Task: estimate the binary-encounter-Bethe (BEB) theory on G0W0 levels//ωB97X-D3(BJ) result for gaseous W(OMe)4 (name: tetramethoxotungsten) (remark: not checked against measurements).
Answer: electron-impact ionization rate constant (Maxwellian EEDF, T$_{e}$ = 2 eV) 1.4e-15 m³/s, electron-impact ionization rate constant (Maxwellian EEDF, T$_{e}$ = 3 eV) 7.8e-15 m³/s, electron-impact ionization rate constant (Maxwellian EEDF, T$_{e}$ = 5 eV) 4e-14 m³/s and electron-impact ionization rate constant (Maxwellian EEDF, T$_{e}$ = 10 eV) 1.9e-13 m³/s

Task: estimate the r2SCAN on HSE06 geometries result for a N–Mg defect pair (N$_\text{C}$–Mg$_\text{Si}$) in 4H-CSi in P6$_{3}$mc (4H, charge state 0, S = 1/2, hexagonal C and quasi-cubic Si sites, approximately C1 symmetry).
Answer: summed spin population Σρ(C) 0.91 electrons, summed spin population Σρ(Mg) 0.05 electrons, summed spin population Σρ(N) 0.01 electrons and summed spin population Σρ(Si) 0.03 electrons

Task: estimate the harmonic transition-state theory on rev-vdW-DF2 result for the reaction Al(C2H5)2(EtCp)* → Al(C2H5)2* + (EtCp)* on Al-terminated Ni2Al3(10-11) (remark: this method missed its lab check on barriers).
Answer: 300 °C reverse rate constant per site at unit coverages, log10(k/s⁻¹) 8.7 and log10 of the reactive sticking coefficient at 300 °C 0.0

Task: estimate the PBEsol on HSE06 geometries result for Cr on Al's site in wurtzite AlN in P63mc (charge +2, spin 1/2, about Cs symmetry, nucleus: Al with 4 N at 1.87 to 1.98 Å, 3.12 Å from the atom with the most spin) (remark: the isotropic part lacks core polarization).
Answer: isotropic hyperfine parameter a for ²⁷Al 3.13 MHz and ²⁷Al anisotropic hyperfine constant b (A∥ = a + 2b) 0.48 MHz

Task: estimate the r2SCAN+rVV10 result for an In atom (in C2H6In; bonded to 2 C, and to 2 O of the surface) of the adsorbed product of the step O-H* + InMe3 → O-InMe2* + CH4 on HfO$_{2}$($\bar{1}$11) (monoclinic, hydroxylated, 2.3 terminal OH nm⁻² + 2.3 bridging OH nm⁻²) (adsorbed at a surface density of 0.76 × 10¹⁴ per cm²) (remark: the product may have lower forms).
Answer: distance from In to its nearest bonded C neighbour 2.15 Å, max. In-C bond distance 2.16 Å, shortest In–O bond length to the surface 2.14 Å, distance from In to the farthest surface O atom bonded to it 2.20 Å and height relative to the topmost heavy atom of the surface before adsorption 1.2 Å

Task: estimate the r2SCAN + T-matrix result for Li incorporated on the Al sublattice (Li$_\text{Al}$) in corundum (Al$_{2}$O$_{3}$) (charge state -2) (remark: not checked against measurements; the defect's scattering is probably a little low; a charged defect's resonance can depend on the cell's size).
Answer: lowest phonon resonance frequency (sharp or broad resonance) in the scattering phase shifts 8.9 THz

Task: estimate the PBEsol ΔSCF on r2SCAN+rVV10 geometries result for a C atom (bonded to 3 H and N; one of 8 alike) of intact adsorbed Zr(NMe2)4 on clean Ru(0001) (adsorbed at a surface density of 0.99 × 10¹⁴ per cm²) (remark: not checked against measurements).
Answer: core-level C 1s binding-energy shift (relative to C bonded to 3 H and N in gaseous Zr(NMe2)4, a mean over 8 such atoms, after adding the adsorbate-free surface's work function) -0.35 eV

Task: estimate the rev-vdW-DF2//r2SCAN+rVV10 result for the reaction O-H* + O-InMe2* → (O)2InMe* + CH4 (later ligand exchange; following O-H* + InMe3 → O-InMe2* + CH4; the grafted In is bonded to one O and one OH of the surface) on Si(100)-(2×1) with one Si–OH and one Si–H on every dimer (same-side OH ordering along the row) (slab area 1.18 nm² per cell) (remark: r2SCAN+rVV10 missed its lab check on barriers).
Answer: activation energy E$_{a}$ 1.09 eV and reverse activation energy relative to the adsorbed products 1.26 eV

Q: What does r2SCAN meta-GGA give for the F-43m InP host with calcium incorporated at 3.12% of the indium lattice positions (6.1×10²⁰ cm⁻³) (charge-neutral periodic doping, cell fixed to the undoped r2SCAN+rVV10 lattice, dopant site symmetry -43m) (remark: not checked against measurements)?
A: The average distance from Ca to its nearest neighbors is 2.718 Å, the displacement Δr of Ca relative to the host lattice site is 0.00 Å and the average nearest-neighbor distance of the replaced atom in the undoped crystal is 2.549 Å.

Task: estimate the r2SCAN+rVV10 result for the etch step F2(g) → F (on a further Ge and a further Si) + F (on the site's neighbour Si), with the surface's Ge-Si parted (the first reaction of F2 near the Ge-Si back bond of (*Ge)(*Si)(*SiF)GeF) on Si$_{0.5}$Ge$_{0.5}$(100)(2×1) with two F per dimer (one on each atom) (at a site with one Ge that starts bonded to F at 1.75, Si at 2.40, Si at 2.47 and Ge at 2.44 Å, 1.22 nm² cell) (remark: one random arrangement of the alloy).
Answer: ZPE correction to E$_{ads}$ (before reaction) 0.03 eV and ΔZPE of reaction, from isolated reactants to product 0.05 eV

Task: estimate the LAK on r2SCAN geometries result for an O atom (bonded to 1 In, 1 Ga and 1 Zn; 3.14 Å from the defect) at interstitial H (charge -1; as a hydroxyl; nearest metals Zn at 2.3 Å, Ga at 2.3 Å, In at 2.5 Å, Ga at 2.8 Å and Ga at 3.0 Å) in amorphous In-Ga-Zn oxide (In:Ga:Zn = 1:4:1) (remark: such values missed their lab check; a learned potential made the glass; metals trap two of the electrons, and in HSE06 such forms are almost never as stable as charge +1; the sign means little, as η is near 1).
Answer: ¹⁷O NMR quadrupolar coupling parameter C_Q -3.91 MHz

Q: What does RPBE//rev-vdW-DF2 give for an adlayer of dmbd on Al/Ru-terminated RuAl(110) (1.77 nm² cell, dmbd: 2,3-dimethylbutadiene) (remark: not checked against measurements; lies above a mixture of thinner and denser layers in rev-vdW-DF2)?
A: The ΔE$_{ads}$ per adsorbate (mean, 2.8 nm^-2, negative = exothermic) is 0.33 eV.

Q: What does r2SCAN meta-GGA give for Cu incorporated on the Al sublattice (Cu$_\text{Al}$) in rhombohedral AlLaO$_{3}$ (spin-polarized, total moment 1 μB at charge state -1 and 0 μB at charge state -2) (remark: such energies were too low in their lab check)?
A: The vertical photoionisation energy for electron release from charge state -2 is 1.98 eV and the E$_{em}$ for hole capture at q = -2 (vertical, if radiative) is 2.41 eV.

Q: What does PBEsol ΔSCF on r2SCAN+rVV10 geometries give for a C atom (bonded to 3 H and O) of intact adsorbed Hf(MeCp)2Me(OMe) on clean Mo(110) (adsorbed at a surface density of 0.65 × 10¹⁴ per cm²) (remark: its lab check passed, but had no case like this; partly dissociated, with a bond stretched by over 18%; at best metastable, as a reacted form is lower)?
A: The C 1s core-level binding energy (CLBE, Fermi-level reference, aligned to one measured peak) is 286.34 eV.

Q: What does r2SCAN molecular dynamics give for the recoil ejection of O from the surface of (100)-oriented aluminum with 6.3 × 10¹⁴ oxygen atoms/cm² added to its bare surface (outermost surface O, 3-fold coordinated to Al, one run after a 11.14 eV kick straight out along the normal, lateral cell area 1.27 nm², 0 K)?
A: The upward displacement of the O atom at 53.33 fs is 3.54 Å and the upward displacement of the O atom at 66.39 fs is 4.07 Å.

Q: What does harmonic transition-state theory on rev-vdW-DF2 give for the reaction Rh(cod)(Cp)* → Rh(Cp)* + cod* on Rh(111) precovered with 7.6 CO per nm² (1.57 nm² cell, cod: 1,5-cyclooctadiene) (remark: this method missed its lab check on clean surfaces' barriers; the barrier may be too high, as the path starts above the reactants' lowest state; any barrier to entering the layer is left out; DFT didn't follow the whole path; may be too fast, as any rise to the separated fragments isn't counted)?
A: The log10 of the reactive sticking coefficient at 300 °C, neglecting site blocking by the layer is -3.4.

Q: What does DFT (PBEsol) give for the band of the O-H stretch of weakly hydrogen-bonded OH bonded to Si (4 modes per cell) at the reacting site before the step O-MoOCl3* + H2O → O-MoOCl2(OH)* + HCl (earlier: MoOCl4 binds at O-H and loses Cl as HCl) on OH-terminated α-cristobalite SiO$_{2}$(101) with 4.9 single Si-OH groups per nm² (supercell cross-section 1.6 nm²) (remark: not checked against measurements)?
A: The infrared intensity I$_{⊥}$ (per cell, field perpendicular to the surface plane) is 150 km/mol.

Q: What does HSE06 hybrid DFT give for Os incorporated on the Ti sublattice (Os$_\text{Ti}$) in rutile O$_{2}$Ti (charge -1, spin 1/2, about C2h symmetry, nucleus: Ti with 6 O at 1.93 to 2.03 Å, 3.58 Å from the atom with the most spin, mean of 4 alike) (remark: hardly checked against measurements for such a metal)?
A: The principal titanium-47 hyperfine parameter closest to zero is 0.03 MHz, the ⁴⁷Ti principal hyperfine coupling constant (intermediate in magnitude) is 0.38 MHz, the ⁴⁷Ti hyperfine matrix eigenvalue with the largest absolute value is 0.96 MHz and the core spin-polarisation contribution to the ⁴⁷Ti Fermi contact term is 0.64 MHz.

Q: What does transition-state theory on PBEsol with r2SCAN+rVV10's prefactor give for a single Zr atom adsorbed on clean MgO(100) (remark: the same calculation in r2SCAN+rVV10 missed its lab check on barriers; functionals disagree on its spin)?
A: The hopping rate per path in the easiest direction at 25 °C is 3.2 s⁻¹, the hopping rate per path in the easiest direction at 100 °C is 760 s⁻¹, the hopping rate per path in the easiest direction at 250 °C is 390000 s⁻¹ and the hopping rate per path in the easiest direction at 400 °C is 1.2e+07 s⁻¹.

Task: estimate the harmonic transition-state theory on optB88-vdW//rev-vdW-DF2 result for the surface reaction N$_{2}$O_ads → NO_ads + N_ads on Ir(111) with 7.8 × 10¹⁴ cm⁻² of preadsorbed CO (cell cross-section 1.03 nm^2) (remark: the same calculation in rev-vdW-DF2 missed its lab check on clean surfaces' barriers; the barrier may be too high, as the path starts above the reactants' lowest state; the layer rearranges into a higher form than its reference, and a lower one may exist).
Answer: 300 °C reverse rate constant per site at unit coverages, log10(k/s⁻¹) 1.0 and log10 of the reactive sticking coefficient at 300 °C, neglecting site blocking by the layer -6.8

Q: What does r2SCAN meta-GGA give for a vacancy–Y defect pair (V$_\text{O}$–Y$_\text{La}$) in A-La$_{2}$O$_{3}$ (charge +2, on the O site with 4 La at 2.37 to 2.45 Å, atom: Y with 6 O at 2.26 to 2.39 Å, part of the defect)?
A: The ground-state Bader charge of Y is 2.19 e.

Q: What does r2SCAN meta-GGA give for an O atom (bonded to 1 In, 2 Ga and 1 Zn; 3.13 Å from the defect) at an O vacancy (charge 0; the missing O was bonded to 3 In and 1 Zn; nearest metals In at 1.9 Å, Zn at 1.9 Å, In at 2.1 Å, In at 3.2 Å and Zn at 3.5 Å) in amorphous In-Ga-Zn oxide (In:Ga:Zn = 3:2:1) (remark: not checked against measurements; a learned potential made the glass; it may ionize in a larger cell; with the core hole its sign may differ)?
A: The O 1s BE shift (initial state only) vs. mean O BE of the defect-free film is 0.23 eV and the initial-state oxygen 1s core-electron binding energy minus that of the same atom without the defect is -0.18 eV.

Task: estimate the r2SCAN meta-GGA result for Li interstitial at the P-core Lomer dislocation in cubic InP in F$\bar{4}$3m (Burgers vector 1/2⟨110⟩, line along ⟨110⟩, glide plane (001), core structure: 5/7 ring, one defect per 16.7 Å of line) (remark: this method missed its lab check in Si; may be much too strong, as the cell's other dislocations add to the shear; includes the potential of a charged line, which depends on the cell; the crystal between the cell's cores is strongly sheared).
Answer: segregation energy to the dislocation with E$_{F}$ at VBM + 0.37 eV, sign chosen so that positive means attraction -0.02 eV and segregation energy to the dislocation with E$_{F}$ at VBM + 0.61 eV, sign chosen so that positive means attraction -0.02 eV

Q: What does ωB97M-V//ωB97X-D3(BJ) give for the gas-phase protolysis SiHCl3 + HBr → SiBrCl3 + H2?
A: The Δ$_{r}$H(298 K) is -68.1 kJ mol⁻¹, the free enthalpy of reaction Δ$_{r}$G at 100 °C and 1 bar is -57.6 kJ mol⁻¹, the free enthalpy of reaction Δ$_{r}$G at 200 °C and 1 bar is -55.1 kJ mol⁻¹, the free enthalpy of reaction Δ$_{r}$G at 300 °C and 1 bar is -52.8 kJ mol⁻¹ and the free enthalpy of reaction Δ$_{r}$G at 400 °C and 1 bar is -50.6 kJ mol⁻¹.